We ran PBEsol on Y5N [R-3m] (remark: without LO-TO splitting) and found that its highest zone-center phonon is 386 cm⁻¹. We ran optB88-vdW on the (110) surface of BaSr2Zn [P4/mmm] (5.6 Å film) (remark: doubtful: it includes the strain energy of another functional's geometry) and found that its surface energy is 0.64 J/m². We ran HSE06 on the (110) surface of Mg3Ir2Ag [P4/mmm] (6.7 Å film) and found that its theoretical band gap is 0.00 eV. When Se incorporated on the P sublattice (3-fold site) in trigonal RhNiP [P31m, no. 157] (1 in 9) is calculated with r²SCAN+SOC, the density of states within about 0.4 eV of the Fermi level is 0.394 states/eV per atom. When a (100) slab of orthorhombic SrSeO₃ [Pnma, no. 62] (18.7 Å film) is calculated with HSE06, the theoretical smallest direct gap is 5.363 eV. When orthorhombic Nb₃Ru [Immm, no. 71] is calculated with PBEsol, the formation energy is -0.19 eV per atom. When W incorporated on the Zr sublattice (site 2 of 2) in rhombohedral LaZr₄Se₈ [R3̄m, no. 166] (1 in 16) is calculated with PBEsol, the density of states within about 0.4 eV of the Fermi level is 0.380 states/eV per atom. When a (112̄0) slab of trigonal PbCdSnS₃ [P3m1, no. 156] (6.0 Å film) is calculated with MS0, the ionization energy is 4.92 eV.